Computed values

crystal	symmetry	system	functional	Bader atomic charge of bismuth in the transition-state configuration [e]	transition-state bismuth magnetic moment [Bohr magnetons]	defect relaxation volume in the saddle-point configuration [Å³]	d_min(Bi-C) at the TS [Å]	d_min(Bi-Zr) at the TS [Å]
ZrC (zirconium(IV) carbide)	Fm-3m	vacancy-mediated bismuth diffusion, on C's site, paired with a vacancy of C	r²SCAN	-0.54	0	32.7	2.22	2.64